Q: What does DFT (LDA) give for a parallel bilayer of InSe midway between AbbA BccB and AbbA CaaC stacking (under a vertical pressure of 8 GPa, sites lettered from the bottom, anions in capitals) (remark: not checked against measurements)?
A: The energy (enthalpy) relative to AbbA BccB stacking is 117.12 meV per unit cell and the vertical distance between the nearest atomic planes of adjacent layers is 2.434 Å.